Calculated properties

According to hybrid DFT (HSE06), Zn2GeS4 in #121 has a ΔHf of -0.7 eV per atom.
At the DFT (r2SCAN) level, LaGeBO5 in P3121 shows a ΔHf of -2.8 eV per atom.
According to DFT (r2SCAN), the Sm-Ni-Zn compound SmNi3Zn9 in #12 has a ΔHf of -0.3 eV per atom.
According to DFT (r2SCAN), the Mo-Ga compound MoGa2 in #63 has a ΔHf of -0.2 eV per atom.
According to DFT (r2SCAN), the La-Rh-Zn compound LaRh2Zn4 in #139 has a ΔHf of -0.4 eV per atom.
At the DFT (r2SCAN) level, α-AlF3 shows a ΔHf of -3.9 eV per atom. In experiments on it, the formation enthalpy is -1510 kJ/mol.
At the DFT (r2SCAN) level, the indium gallium aluminum nitride InGa12Al3N16 in #217 shows a ΔHf of -0.8 eV per atom.
According to DFT (r2SCAN), the Ho-Zr-Co compound HoZrCo4 in #216 has a ΔHf of -0.2 eV per atom.